Relaxed structures from a DFT study of interstitial H near the interface of amorphous La2O3 on amorphous SiO2

They can include metastable forms and reference structures, such as a clean host or a free molecule. Learned potentials proposed many of the starting structures, and made any amorphous part.

A periodic cell (HLa36O124Si35, charge +1), relaxed in r2SCAN:
196
Lattice="11 0 0 0 11 0 0 0 26.0342" pbc="T T T"
Si 1.313 3.9 0.032
La 4.876 10.447 0.054
O 5.712 8.081 0.287
O 0.909 8.208 0.334
La 1.3 0.878 0.437
O 7.386 10.805 0.584
La 8.689 2.969 0.74
O 9.947 0.421 0.816
O 2.698 3.391 0.786
La 10.267 6.463 0.845
O 0.086 3.293 0.9
O 3.002 10.501 1.09
La 2.751 6.975 1.312
O 6.058 3.257 1.526
O 8.731 5.004 2.139
La 7.199 8.979 2.449
O 0.823 6.096 2.546
O 5.37 10.543 2.463
O 9.475 8.364 2.589
La 6.433 5.298 2.717
O 8.566 2.04 2.825
O 1.256 0.981 2.901
O 4.057 5.686 2.877
La 10.026 0.054 3.273
La 2.687 3.737 3.265
O 2.672 8.264 3.32
La 6.303 1.547 3.424
La 3.07 10.636 3.463
O 4.012 2.094 3.967
La 9.646 3.933 4.143
O 6.341 7.491 4.066
La 0.191 7.604 4.163
O 7.894 10.267 4.424
O 6.942 4.027 4.505
O 0.975 3.657 4.841
La 3.953 7.076 4.813
O 0.423 9.893 4.859
O 10.05 1.675 5.029
O 3.575 4.87 5.566
O 10.021 5.785 5.605
O 6.185 1.401 5.845
La 1.186 1.513 5.783
O 1.815 7.364 6.03
La 7.385 8.61 6.042
O 3.007 10.835 6.023
La 5.398 3.612 6.221
La 8.433 1.061 6.482
La 1.427 5.127 6.727
O 5.028 8.233 6.869
La 1.326 9.419 7.05
H 4.201 8.533 7.308
La 4.902 10.925 7.535
O 8.692 3.149 7.574
O 7.287 10.335 7.6
O 10.593 0.175 7.702
O 1.48 2.802 7.718
La 8.832 5.659 7.733
O 8.894 8.004 7.663
O 6.308 5.053 8.04
O 5.021 2.151 8.304
O 3.035 9.551 8.507
O 10.918 5.254 8.58
O 2.895 5.43 8.85
La 10.56 2.832 9.188
La 4.837 6.804 9.23
La 9.299 9.833 9.156
La 7.039 3.065 9.326
La 3.142 3.048 9.38
O 5.273 9.06 9.929
O 8.849 1.373 10.007
O 8.608 4.574 10.164
La 1.161 6.115 10.437
O 0.115 8.549 10.439
O 1.149 3.679 10.73
O 2.647 1.193 10.802
La 2.979 9.803 10.81
O 6.161 6.543 11.201
O 3.219 7.248 11.157
O 8.56 9.824 11.412
O 4.196 3.82 11.53
O 6.549 2.425 11.598
La 6.437 8.858 11.792
La 8.533 1.143 12.233
La 8.077 5.36 12.2
Si 5.403 3.187 12.438
O 4.849 10.553 12.414
La 2.019 2.545 12.547
O 10.702 6.248 12.631
La 10.348 8.76 12.634
La 4.267 6.091 12.871
O 0.029 1.444 12.989
O 1.644 9.709 13.008
O 6.012 4.443 13.242
O 1.964 5.001 13.229
O 8.849 3.345 13.266
O 4.622 2.084 13.392
O 8.245 7.619 13.399
Si 4.77 0.478 13.712
Si 0.592 5.604 13.835
O 5.734 7.684 13.95
O 9.524 10.679 14.004
Si 10.627 0.769 14.428
O 3.379 0.202 14.498
Si 2.103 10.186 14.471
O 6.151 0.3 14.586
Si 7.193 7.733 14.645
Si 9.472 3.471 14.744
O 10.739 4.506 14.689
O 0.972 6.833 14.89
O 0.908 0.067 15.17
O 9.997 2.026 15.294
O 2.55 8.878 15.334
O 3.54 6.345 15.43
O 7.397 9.129 15.455
O 8.295 4.045 15.722
O 7.502 6.548 15.709
Si 2.242 7.357 15.742
Si 6.73 10.516 15.904
O 5.668 4.768 16.196
Si 7.272 5.112 16.388
Si 4.254 5.412 16.618
O 7.823 0.412 16.69
O 5.462 10.26 16.879
O 3.132 4.297 16.965
O 2.087 7.331 17.354
O 0.962 2.909 17.731
O 4.483 6.413 17.868
Si 8.291 1.151 18.044
O 7.615 5.158 17.982
O 9.899 1.336 18.125
O 7.565 2.589 18.194
Si 2.38 3.537 18.183
Si 3.333 7.437 18.407
Si 5.188 9.889 18.423
O 3.91 8.922 18.503
O 3.39 2.367 18.638
Si 10.759 2.553 18.765
Si 8.137 3.934 18.905
O 9.758 3.822 18.953
O 6.521 9.163 19.037
O 4.843 0.236 19.255
O 7.863 0.346 19.369
O 1.973 4.548 19.391
Si 3.761 1.298 19.788
O 2.861 6.957 19.85
Si 7.591 9.908 20.009
O 0.394 2.166 20.213
O 9.029 9.191 20.25
O 2.437 0.506 20.275
O 7.581 4.053 20.417
Si 2.52 5.541 20.54
O 4.388 2.164 21.014
Si 1.104 0.986 21.076
O 3.868 4.835 21.084
O 0.32 8.196 21.213
O 0.033 10.792 21.163
Si 10.246 9.399 21.324
O 6.801 10.111 21.401
O 1.5 5.928 21.75
Si 4.383 3.533 21.868
Si 7.431 3.805 21.996
Si 1.331 7.478 22.259
O 2.853 8.097 22.263
O 5.86 3.835 22.417
O 1.626 1.52 22.516
O 8.012 2.357 22.478
O 8.129 5.005 22.805
O 9.543 9.401 22.771
Si 6.292 10.075 22.898
O 4.738 9.688 23.135
O 3.457 3.349 23.19
Si 3.859 8.362 23.477
O 6.373 0.539 23.584
Si 2.429 2.186 23.756
O 4.9 7.186 23.838
O 0.81 7.762 23.763
O 7.16 9.013 23.755
Si 7.556 1.636 23.868
O 8.99 7.115 24.044
Si 8.744 8.691 23.953
Si 8.304 5.654 24.27
O 8.791 0.834 24.568
O 1.311 2.962 24.668
O 0.952 10.344 24.729
O 3.355 1.34 24.782
O 6.986 2.694 24.917
O 3.025 8.655 24.858
Si 1.314 8.827 24.945
O 6.869 5.935 25.016
O 9.217 4.858 25.286
Si 5.529 6.818 25.315
O 9.17 9.29 25.393
La 4.849 3.48 25.654
O 1.304 5.477 25.871
Si 8.82 10.817 25.882
O 4.545 5.758 26.03

A periodic cell (HLa36O124Si35, net moment 1 μB), relaxed in r2SCAN:
196
Lattice="11 0 0 0 11 0 0 0 26.0342" pbc="T T T"
Si 1.371 3.871 0.044
La 4.883 10.384 0.091
O 5.712 8.043 0.256
O 0.947 8.149 0.376
La 1.339 0.846 0.47
O 7.405 10.818 0.616
O 9.978 0.399 0.803
La 8.726 2.958 0.767
O 2.729 3.3 0.804
O 0.124 3.306 0.912
La 10.348 6.367 0.94
O 3.007 10.449 1.132
La 2.84 6.971 1.385
O 6.109 3.143 1.506
O 8.749 4.909 2.225
La 7.264 8.818 2.393
O 5.374 10.402 2.438
O 0.95 6.02 2.616
O 9.546 8.194 2.556
O 8.617 1.965 2.816
La 6.418 5.139 2.841
O 1.307 0.931 2.931
O 4.076 5.617 2.91
La 6.416 1.345 3.327
La 2.595 3.74 3.278
La 10.069 10.974 3.272
O 2.794 8.246 3.385
La 3.096 10.572 3.53
O 6.46 7.351 3.994
O 4.05 2.132 4.054
La 0.21 7.514 4.231
La 9.575 3.83 4.294
O 7.944 10.171 4.253
O 6.907 3.785 4.571
O 0.944 3.565 4.885
La 4.06 7.071 4.941
O 0.428 9.803 4.869
O 10.024 1.544 5.042
O 3.598 4.837 5.584
O 10.027 5.741 5.633
O 6.206 1.069 5.685
La 1.156 1.368 5.864
La 5.12 3.091 6.003
O 1.851 7.28 6.036
La 7.565 8.54 5.984
O 2.945 10.711 6.158
La 8.394 1.024 6.498
La 1.479 5.052 6.733
O 5.384 8.136 6.79
H 6.008 5.604 7.1
La 1.225 9.239 7.14
O 9.441 8.148 7.437
O 8.76 3.157 7.514
O 7.436 10.217 7.612
O 10.67 0.351 7.731
O 1.612 2.767 7.699
La 4.907 10.442 7.655
La 8.975 5.803 7.848
O 6.278 5.152 7.91
O 5.085 2.026 8.233
O 10.961 5.188 8.592
O 2.934 9.092 8.602
O 2.877 5.398 8.878
La 10.628 2.708 9.084
La 4.574 7.107 9.112
La 7.082 3.002 9.22
La 9.338 9.844 9.186
La 3.242 2.988 9.364
O 5.278 9.302 9.786
O 8.822 1.435 9.956
O 8.484 4.605 10.049
La 1.176 5.985 10.487
O 0.275 9.031 10.479
O 1.147 3.643 10.699
O 2.579 1.2 10.763
La 2.657 9.801 10.853
O 5.95 6.66 11.146
O 3.097 7.326 11.15
O 8.51 10.001 11.445
O 6.504 2.457 11.514
O 4.13 3.825 11.53
La 6.405 8.934 11.693
La 8.021 5.508 12.036
La 8.528 1.25 12.217
Si 5.382 3.218 12.392
O 4.758 10.532 12.438
La 2.018 2.575 12.533
O 10.679 6.324 12.636
La 10.253 8.835 12.61
La 4.261 6.157 12.801
O 0.023 1.497 12.998
O 1.554 9.739 13.102
O 8.858 3.497 13.197
O 5.999 4.489 13.164
O 1.918 5.053 13.173
O 4.623 2.103 13.36
O 8.184 7.675 13.382
Si 4.718 0.495 13.701
Si 0.572 5.674 13.828
O 5.679 7.755 13.919
O 9.488 10.752 14.015
Si 10.59 0.84 14.435
O 3.315 0.284 14.505
Si 2.045 10.256 14.535
O 6.088 0.337 14.6
Si 7.131 7.787 14.617
Si 9.444 3.576 14.69
O 10.736 4.582 14.707
O 0.983 6.888 14.89
O 0.857 0.158 15.225
O 9.927 2.115 15.252
O 3.533 6.407 15.433
O 2.516 8.963 15.414
O 7.366 9.173 15.44
O 8.263 4.122 15.682
O 7.424 6.619 15.713
Si 2.236 7.417 15.755
Si 6.69 10.548 15.895
O 5.641 4.793 16.186
Si 7.241 5.167 16.367
Si 4.234 5.452 16.604
O 7.785 0.44 16.688
O 5.438 10.265 16.889
O 3.107 4.338 16.954
O 2.08 7.354 17.371
O 0.97 2.914 17.732
O 4.475 6.43 17.875
Si 8.278 1.175 18.03
O 7.598 5.185 17.966
O 9.888 1.36 18.098
O 7.556 2.615 18.184
Si 2.382 3.559 18.173
Si 3.325 7.45 18.422
Si 5.183 9.902 18.434
O 3.909 8.932 18.543
O 3.411 2.398 18.616
Si 10.75 2.57 18.748
O 9.758 3.848 18.918
Si 8.134 3.962 18.884
O 6.523 9.189 19.052
O 4.842 0.256 19.256
O 7.873 0.371 19.365
O 1.976 4.549 19.401
Si 3.764 1.328 19.772
O 2.854 6.959 19.862
Si 7.592 9.941 20.021
O 2.428 0.548 20.245
O 0.361 2.177 20.209
O 9.024 9.215 20.274
O 7.607 4.064 20.41
Si 2.513 5.545 20.552
O 4.393 2.184 21.001
Si 1.099 1.007 21.066
O 3.857 4.845 21.112
O 0.306 8.198 21.244
O 0.046 10.797 21.161
Si 10.246 9.414 21.346
O 6.8 10.16 21.41
O 1.483 5.926 21.755
Si 4.397 3.541 21.876
Si 7.456 3.789 21.988
Si 1.319 7.471 22.283
O 2.84 8.093 22.274
O 5.882 3.849 22.396
O 1.632 1.53 22.505
O 8.004 2.319 22.45
O 8.187 4.952 22.817
O 9.552 9.432 22.796
Si 6.287 10.083 22.907
O 4.739 9.669 23.125
O 3.492 3.321 23.205
Si 3.859 8.345 23.482
O 6.364 0.539 23.612
O 7.16 9.01 23.74
Si 2.447 2.164 23.76
O 4.891 7.155 23.821
O 0.815 7.733 23.794
Si 7.568 1.627 23.866
O 8.991 7.112 23.983
Si 8.743 8.688 23.954
Si 8.334 5.648 24.267
O 8.794 0.809 24.562
O 1.338 2.949 24.672
O 3.357 1.294 24.774
O 0.957 10.298 24.776
O 7.036 2.718 24.895
O 3.041 8.634 24.869
O 6.882 5.92 24.972
Si 1.329 8.783 24.989
O 9.24 4.886 25.317
Si 5.533 6.774 25.292
O 9.143 9.27 25.409
La 4.884 3.428 25.678
O 1.407 5.447 25.907
Si 8.828 10.809 25.89
O 4.57 5.707 26.021

A periodic cell (HLa36O124Si35, charge +1), relaxed in r2SCAN:
196
Lattice="11 0 0 0 11 0 0 0 26.0342" pbc="T T T"
Si 1.362 3.88 0.048
La 4.898 10.396 0.053
O 5.715 8.054 0.251
O 0.95 8.165 0.363
La 1.348 0.849 0.462
O 7.414 10.833 0.621
La 8.723 2.966 0.73
O 9.988 0.409 0.799
O 2.733 3.326 0.799
O 0.125 3.32 0.938
La 10.345 6.395 0.89
O 3.03 10.46 1.12
La 2.838 6.99 1.358
O 6.105 3.175 1.514
O 8.748 4.949 2.187
La 7.274 8.837 2.39
O 5.39 10.419 2.43
O 0.943 6.019 2.59
O 9.565 8.259 2.561
O 8.635 1.992 2.802
La 6.448 5.143 2.872
O 4.103 5.666 2.909
O 1.323 0.916 2.957
La 2.652 3.784 3.243
La 6.43 1.367 3.303
La 10.069 10.98 3.261
O 2.754 8.265 3.384
La 3.15 10.587 3.495
O 4.062 2.162 4.049
O 6.479 7.377 4.022
La 9.693 3.865 4.162
La 0.257 7.548 4.189
O 7.946 10.229 4.247
O 6.948 3.767 4.603
O 1.008 3.599 4.853
La 4.076 7.11 4.929
O 0.37 9.817 4.933
O 10.062 1.608 5.029
O 3.649 4.893 5.603
O 10.068 5.751 5.598
O 6.154 1.052 5.685
La 1.194 1.405 5.791
La 5.127 3.103 6.003
O 1.866 7.317 6.049
La 7.54 8.571 6
O 2.966 10.72 6.154
La 8.363 1.094 6.416
La 1.501 5.082 6.728
O 5.386 8.206 6.796
H 5.921 5.555 7.101
La 1.32 9.305 7.122
O 8.754 3.13 7.608
O 7.479 10.319 7.6
O 1.659 2.774 7.66
La 8.942 5.69 7.748
O 9.153 8.032 7.681
La 4.95 10.505 7.666
O 10.675 0.359 7.785
O 6.264 5.169 7.917
O 5.133 2.06 8.259
O 10.957 5.175 8.581
O 2.983 9.15 8.646
O 2.888 5.432 8.885
La 10.689 2.646 9.062
La 4.609 7.153 9.121
La 9.323 9.91 9.166
La 7.095 3.022 9.29
La 3.259 3.017 9.354
O 5.385 9.312 9.779
O 8.869 1.458 10.051
O 8.375 4.785 10.07
La 1.183 6.009 10.453
O 0.224 8.866 10.528
O 2.532 1.209 10.726
O 1.157 3.658 10.677
La 2.63 9.817 10.875
O 6.011 6.722 11.177
O 3.137 7.362 11.154
O 8.515 9.894 11.422
O 4.136 3.822 11.53
O 6.507 2.443 11.57
La 6.348 8.985 11.768
La 7.971 5.464 12.144
La 8.524 1.214 12.267
Si 5.364 3.208 12.419
O 4.665 10.553 12.445
La 1.99 2.591 12.513
O 10.621 6.319 12.607
La 10.275 8.833 12.676
La 4.242 6.17 12.81
O 0.024 1.49 13.031
O 1.888 5.083 13.121
O 1.541 9.777 13.117
O 8.834 3.449 13.218
O 5.973 4.486 13.189
O 4.586 2.108 13.383
O 8.159 7.678 13.37
Si 4.68 0.5 13.726
Si 0.538 5.678 13.791
O 5.66 7.747 13.952
O 9.49 10.746 14.034
Si 10.593 0.835 14.471
O 3.306 0.284 14.566
O 6.084 0.307 14.564
Si 7.123 7.785 14.63
Si 2.038 10.257 14.567
Si 9.438 3.559 14.708
O 10.724 4.572 14.671
O 0.948 6.899 14.848
O 0.843 0.138 15.267
O 9.929 2.109 15.281
O 3.493 6.375 15.408
O 2.507 8.938 15.399
O 7.366 9.174 15.44
O 8.257 4.122 15.683
O 7.44 6.608 15.702
Si 2.206 7.395 15.739
Si 6.686 10.552 15.892
O 5.632 4.801 16.169
Si 7.23 5.165 16.373
Si 4.215 5.44 16.592
O 7.781 0.463 16.658
O 3.101 4.319 16.947
O 5.437 10.283 16.885
O 2.05 7.331 17.352
O 0.949 2.921 17.73
O 4.455 6.436 17.845
Si 8.263 1.179 18.02
O 7.581 5.185 17.967
O 9.872 1.362 18.103
O 7.54 2.617 18.179
Si 2.368 3.552 18.172
Si 3.303 7.449 18.399
Si 5.162 9.901 18.427
O 3.881 8.935 18.495
O 3.388 2.385 18.617
Si 10.734 2.573 18.753
O 9.738 3.849 18.924
Si 8.116 3.962 18.887
O 6.493 9.175 19.05
O 4.818 0.246 19.261
O 7.841 0.356 19.335
O 1.971 4.553 19.393
Si 3.743 1.322 19.778
O 2.848 6.964 19.846
Si 7.574 9.931 20.006
O 0.352 2.184 20.21
O 2.409 0.542 20.259
O 9.011 9.215 20.261
O 7.577 4.067 20.408
Si 2.508 5.551 20.542
O 4.373 2.186 21.003
Si 1.08 1.012 21.071
O 3.851 4.852 21.107
O 0.303 8.211 21.23
O 0.019 10.809 21.164
Si 10.231 9.418 21.334
O 6.796 10.16 21.402
O 1.478 5.937 21.745
Si 4.379 3.544 21.874
Si 7.435 3.797 21.986
Si 1.315 7.483 22.268
O 2.838 8.101 22.263
O 7.998 2.332 22.45
O 5.863 3.843 22.408
O 1.613 1.536 22.512
O 8.163 4.968 22.809
O 9.539 9.422 22.787
Si 6.284 10.087 22.897
O 4.734 9.682 23.125
O 3.469 3.335 23.205
Si 3.86 8.351 23.468
O 6.365 0.541 23.61
O 7.152 9.017 23.744
Si 2.433 2.172 23.76
O 4.901 7.169 23.809
O 0.81 7.748 23.781
Si 7.565 1.633 23.859
O 8.978 7.116 24.014
Si 8.734 8.692 23.954
Si 8.318 5.648 24.264
O 8.796 0.827 24.564
O 1.322 2.944 24.687
O 3.353 1.308 24.774
O 0.965 10.314 24.772
O 7.027 2.716 24.896
O 3.042 8.637 24.86
O 6.867 5.904 24.983
Si 1.332 8.796 24.971
O 9.237 4.879 25.301
Si 5.528 6.785 25.284
O 9.144 9.282 25.405
La 4.887 3.458 25.655
O 1.39 5.456 25.895
Si 8.835 10.821 25.886
O 4.542 5.731 26.003

A periodic cell (HLa36O124Si35, charge -1), relaxed in r2SCAN:
196
Lattice="11 0 0 0 11 0 0 0 26.0342" pbc="T T T"
Si 1.359 3.883 0.037
La 4.899 10.374 0.129
O 5.682 8.033 0.251
O 0.948 8.166 0.363
La 1.345 0.86 0.47
O 7.405 10.808 0.604
O 9.979 0.407 0.787
La 8.715 2.969 0.767
O 2.716 3.312 0.796
O 0.11 3.306 0.89
La 10.338 6.39 0.938
O 3.005 10.453 1.129
La 2.842 6.973 1.385
O 6.123 3.165 1.503
O 8.76 4.914 2.217
O 9.546 8.198 2.535
La 7.263 8.845 2.49
O 5.375 10.425 2.453
O 0.939 6.049 2.607
O 8.619 1.971 2.806
O 1.306 0.955 2.895
La 6.441 5.162 2.863
O 4.1 5.615 2.872
La 2.625 3.729 3.298
La 10.078 10.98 3.261
La 6.402 1.374 3.368
O 2.845 8.247 3.366
La 3.068 10.575 3.547
O 4.076 2.123 4.028
O 6.462 7.347 4.042
La 0.178 7.515 4.232
La 9.591 3.802 4.28
O 7.963 10.179 4.29
O 6.919 3.782 4.56
O 0.489 9.815 4.798
O 0.939 3.554 4.878
La 4.064 7.066 4.943
O 10.036 1.529 5.027
O 3.546 4.802 5.512
O 10.059 5.719 5.614
O 6.227 1.119 5.726
La 1.162 1.38 5.901
O 1.851 7.273 5.998
La 5.145 3.155 6.051
La 7.495 8.492 6.14
O 2.925 10.768 6.143
La 8.421 0.966 6.487
La 1.476 5.061 6.71
O 5.248 8.284 6.749
La 1.141 9.213 7.11
O 9.647 8.221 7.372
O 8.787 3.122 7.503
La 4.82 10.507 7.641
O 10.691 0.355 7.728
O 1.622 2.803 7.718
H 6.275 5.601 7.675
O 7.436 10.211 7.682
La 9.029 5.759 7.795
O 5.928 4.731 7.986
O 5.033 1.96 8.255
O 10.976 5.226 8.599
O 2.826 9.106 8.607
O 2.849 5.475 8.867
La 10.649 2.714 9.11
La 4.551 7.159 9.081
La 7.09 2.9 9.206
La 9.354 9.81 9.209
La 3.279 3.082 9.351
O 5.126 9.356 9.841
O 8.889 1.392 10.003
O 8.487 4.547 10.021
La 1.166 6.075 10.475
O 0.219 8.887 10.537
O 2.57 1.241 10.736
O 1.159 3.698 10.699
La 2.69 9.829 10.838
O 5.898 6.665 11.181
O 3.079 7.361 11.175
O 6.506 2.461 11.529
O 8.514 9.973 11.482
O 4.13 3.836 11.553
La 6.387 8.935 11.657
La 7.974 5.489 11.966
La 8.535 1.239 12.235
Si 5.386 3.227 12.407
O 4.766 10.557 12.447
La 2.016 2.596 12.499
O 10.672 6.33 12.63
La 10.256 8.829 12.659
La 4.245 6.17 12.796
O 0.014 1.525 13.007
O 1.56 9.792 13.106
O 8.849 3.511 13.193
O 6.005 4.499 13.175
O 1.911 5.059 13.207
O 4.628 2.119 13.382
O 8.169 7.642 13.365
Si 4.731 0.511 13.712
Si 0.557 5.685 13.827
O 5.661 7.785 13.923
O 9.505 10.768 14.051
Si 10.6 0.873 14.447
O 3.348 0.286 14.543
Si 2.054 10.291 14.543
O 6.112 0.355 14.601
Si 7.119 7.787 14.597
Si 9.429 3.598 14.684
O 10.708 4.617 14.723
O 0.961 6.915 14.885
O 0.879 0.21 15.237
O 9.924 2.145 15.261
O 3.515 6.43 15.434
O 2.491 8.986 15.426
O 7.385 9.174 15.418
O 8.24 4.129 15.678
O 7.399 6.633 15.717
Si 2.215 7.438 15.75
Si 6.708 10.545 15.881
O 5.62 4.801 16.182
Si 7.221 5.177 16.357
Si 4.217 5.469 16.594
O 7.8 0.431 16.688
O 3.09 4.355 16.945
O 5.455 10.26 16.875
O 2.064 7.367 17.37
O 0.964 2.92 17.73
O 4.462 6.439 17.869
Si 8.278 1.179 18.026
O 7.581 5.189 17.959
O 9.888 1.362 18.106
O 7.555 2.618 18.17
Si 2.373 3.573 18.165
Si 3.315 7.462 18.413
Si 5.183 9.909 18.419
O 3.905 8.943 18.527
O 3.408 2.417 18.607
Si 10.745 2.579 18.746
O 9.751 3.858 18.904
Si 8.126 3.968 18.87
O 6.516 9.196 19.05
O 4.834 0.267 19.234
O 7.861 0.383 19.362
O 1.965 4.565 19.392
Si 3.76 1.34 19.758
O 2.849 6.973 19.855
Si 7.589 9.95 20.014
O 2.421 0.563 20.229
O 0.355 2.192 20.208
O 9.026 9.227 20.25
O 7.606 4.066 20.398
Si 2.51 5.557 20.544
O 4.392 2.192 20.986
Si 1.096 1.019 21.061
O 3.855 4.852 21.091
O 0.045 10.806 21.147
O 0.3 8.207 21.23
Si 10.241 9.424 21.332
O 6.806 10.164 21.405
O 1.481 5.939 21.747
Si 4.393 3.549 21.864
Si 7.454 3.796 21.979
Si 1.314 7.486 22.276
O 2.831 8.112 22.257
O 8.006 2.329 22.441
O 5.879 3.858 22.375
O 1.633 1.539 22.496
O 8.181 4.963 22.802
O 9.533 9.443 22.773
Si 6.277 10.105 22.9
O 4.727 9.693 23.088
O 3.483 3.335 23.185
Si 3.854 8.37 23.463
O 6.35 0.565 23.589
O 7.149 9.04 23.744
Si 2.445 2.179 23.756
O 4.895 7.186 23.789
O 0.806 7.749 23.782
Si 7.562 1.64 23.859
Si 8.732 8.703 23.942
O 8.968 7.127 23.951
Si 8.319 5.662 24.256
O 8.781 0.81 24.549
O 1.334 2.968 24.655
O 3.357 1.313 24.765
O 3.038 8.649 24.849
O 0.958 10.314 24.753
O 7.03 2.734 24.881
O 6.863 5.93 24.95
Si 1.328 8.801 24.979
O 9.226 4.907 25.306
Si 5.51 6.78 25.268
O 9.158 9.278 25.388
La 4.876 3.43 25.701
O 1.387 5.458 25.898
Si 8.827 10.811 25.883
O 4.526 5.708 25.954

A periodic cell (HLa36O124Si35, net moment 1 μB), relaxed in r2SCAN:
196
Lattice="11 0 0 0 11 0 0 0 26.0342" pbc="T T T"
Si 1.323 3.885 0.078
La 4.888 10.442 0.052
O 5.703 8.087 0.259
O 0.918 8.191 0.326
La 1.314 0.847 0.468
O 7.383 10.825 0.551
O 9.943 0.433 0.802
La 8.68 2.979 0.761
O 2.698 3.353 0.837
O 0.077 3.283 0.918
La 10.299 6.451 0.899
O 3.006 10.426 1.078
La 2.784 7.01 1.375
O 6.021 3.252 1.561
O 8.739 4.995 2.159
O 5.375 10.562 2.433
La 7.23 8.999 2.459
O 0.844 6.1 2.586
O 9.531 8.412 2.619
O 8.569 2.034 2.835
La 6.425 5.317 2.802
O 1.252 0.885 2.894
O 4.092 5.758 2.922
La 10.029 0.029 3.267
La 2.763 3.808 3.322
O 2.661 8.27 3.363
La 6.324 1.533 3.473
La 3.126 10.59 3.467
O 6.416 7.49 4.012
O 3.959 2.089 4.144
La 9.658 3.926 4.146
La 0.271 7.653 4.215
O 7.899 10.312 4.359
O 6.902 3.988 4.539
O 0.991 3.603 4.795
O 10.104 1.674 5.013
La 4.019 7.22 4.996
O 0.436 9.932 4.991
O 3.585 4.929 5.556
O 10.037 5.764 5.609
La 1.198 1.445 5.73
O 6.255 1.381 5.827
O 3.339 10.177 5.895
O 1.807 7.347 6.046
La 7.546 8.497 6.038
La 5.318 3.514 6.25
La 8.454 1.037 6.458
La 1.387 5.077 6.649
O 5.462 8.082 6.884
La 1.548 9.472 7.125
O 1.553 2.766 7.612
O 8.753 3.111 7.586
O 7.497 10.28 7.614
La 5.027 10.569 7.593
O 10.666 0.283 7.721
La 8.852 5.606 7.79
O 8.964 7.918 7.819
O 6.353 4.975 8.017
O 5.113 2.043 8.314
H 2.628 6.641 8.409
O 10.97 5.166 8.602
O 2.899 5.689 8.606
O 2.885 10.852 8.651
La 5.04 6.86 9.01
La 10.61 2.743 9.099
La 9.415 9.847 9.142
La 7.035 3.009 9.307
La 3.077 2.225 9.375
O 5.136 9.136 9.752
O 8.903 1.372 10.019
O 8.586 4.596 10.164
La 1.2 5.973 10.479
O 0.264 8.748 10.527
O 1.236 3.565 10.672
La 2.768 9.698 10.787
O 6.21 6.638 11.123
O 3.205 7.167 11.145
O 2.546 1.012 11.215
O 4.161 3.668 11.384
O 8.536 9.824 11.381
O 6.517 2.282 11.562
La 6.388 8.91 11.683
La 8.553 1.149 12.217
La 8.065 5.394 12.159
Si 5.361 3.106 12.331
O 4.795 10.487 12.418
La 1.992 2.61 12.643
O 10.656 6.267 12.621
La 10.327 8.793 12.646
La 4.291 6.084 12.774
O 0 1.455 13.025
O 5.986 4.397 13.08
O 1.94 5.092 13.148
O 1.603 9.633 13.083
O 8.839 3.368 13.251
O 4.595 2.064 13.373
O 8.212 7.659 13.366
Si 4.723 0.453 13.682
Si 0.572 5.643 13.811
O 5.703 7.709 13.883
O 9.501 10.682 14.038
O 3.353 0.194 14.515
Si 10.603 0.776 14.454
Si 2.078 10.179 14.51
O 6.111 0.302 14.566
O 10.777 4.487 14.649
Si 7.15 7.763 14.595
Si 9.473 3.486 14.72
O 0.951 6.842 14.896
O 0.886 0.079 15.201
O 9.971 2.045 15.311
O 3.525 6.338 15.401
O 2.531 8.89 15.407
O 7.35 9.136 15.446
O 8.315 4.095 15.703
O 7.454 6.571 15.665
Si 2.233 7.351 15.74
Si 6.701 10.535 15.88
O 5.665 4.76 16.151
Si 7.263 5.137 16.356
Si 4.249 5.403 16.578
O 7.806 0.431 16.661
O 3.135 4.28 16.94
O 5.452 10.293 16.884
O 2.086 7.28 17.355
O 0.967 2.896 17.724
O 4.493 6.395 17.836
Si 8.276 1.165 18.016
O 7.599 5.176 17.956
O 9.886 1.343 18.12
O 7.559 2.608 18.171
Si 2.382 3.536 18.168
Si 3.344 7.414 18.388
Si 5.177 9.889 18.416
O 3.911 8.904 18.472
O 3.393 2.375 18.645
Si 10.751 2.561 18.75
O 9.757 3.84 18.911
Si 8.134 3.954 18.878
O 6.511 9.166 19.036
O 4.813 0.219 19.267
O 7.836 0.358 19.337
O 1.966 4.562 19.361
Si 3.748 1.299 19.796
O 2.897 6.947 19.842
Si 7.585 9.924 19.995
O 0.372 2.189 20.21
O 9.03 9.218 20.231
O 2.41 0.526 20.276
O 7.603 4.07 20.401
Si 2.512 5.54 20.526
O 4.385 2.152 21.023
Si 1.085 1.015 21.085
O 3.837 4.811 21.085
O 0.323 8.224 21.197
O 0.013 10.821 21.171
Si 10.239 9.418 21.318
O 6.809 10.136 21.392
O 1.478 5.941 21.717
Si 4.379 3.525 21.876
Si 7.437 3.818 21.983
Si 1.326 7.49 22.243
O 2.851 8.096 22.241
O 5.862 3.855 22.382
O 1.614 1.55 22.521
O 8.002 2.364 22.465
O 8.137 5.003 22.807
O 9.532 9.399 22.759
Si 6.287 10.091 22.886
O 4.736 9.689 23.096
O 3.472 3.337 23.206
Si 3.859 8.363 23.457
O 6.361 0.555 23.57
O 0.808 7.762 23.748
O 7.153 9.03 23.743
Si 2.43 2.185 23.777
O 4.899 7.187 23.815
Si 7.548 1.649 23.863
Si 8.734 8.698 23.948
O 8.971 7.122 24.028
Si 8.299 5.659 24.277
O 8.79 0.842 24.542
O 1.327 2.967 24.696
O 0.947 10.334 24.729
O 3.35 1.321 24.788
O 3.026 8.658 24.83
O 6.982 2.706 24.913
Si 1.319 8.819 24.942
O 6.852 5.928 25
O 9.213 4.876 25.301
Si 5.513 6.816 25.302
O 9.169 9.302 25.381
La 4.845 3.483 25.703
O 1.329 5.462 25.923
Si 8.82 10.832 25.864
O 4.522 5.765 26.016
